Crystal	Symmetry	System	Theory	Lowest optical phonon frequency at Γ (imaginary shown as negative) [1/cm]
Cd$_{3}$SeTe$_{2}$	P3m1	pressurized to 3 GPa	bond-order (force field)	39.62